rev-vdW-DF2 run on Mo2V9 [C2/m], (110) slab, slab thickness = 11.9 Å finished: work function φ = 4.36 eV
DFT-r2SCAN run on GePtSc [Pnma], (001) slab, slab thickness = 14.8 Å finished: work function φ = 3.50 eV
HISS run on GePtYb [Pnma], (010) slab, slab thickness = 6.5 Å finished: work function φ = 3.92 eV
DFT-PBEsol run on CuPtSb [F-43m], (110) surface, 10.7 Å film finished: work function φ = 4.77 eV
DFT-PBEsol run on Cu3Si, (0001) film, about 8 Å thick, with Ag for the outermost Cu finished: work function φ = 4.72 eV
DFT-HSE06 run on InBi (indium monobismuthide) [Pmmn], (010) slab, slab thickness = 11.3 Å finished: work function φ = 4.05 eV
DFT-PBEsol run on AlInMg [P4/nmm], (100) slab, slab thickness = 6.2 Å finished: work function φ = 3.91 eV
SCAN+rVV10 run on Ti2FeIn, (110) film, about 8 Å thick (on the ordered crystal's own axes), with Cd for the outermost In finished: work function φ = 4.37 eV